Computed values

At the WC level, BaSrMgH6 (space group P3m1) (remark: doubtful: it includes the strain energy of another functional's geometry) shows a mixing enthalpy with respect to P-3m1 Ba2MgH6 and P-3m1 Sr2MgH6 of 9.142 meV per atom.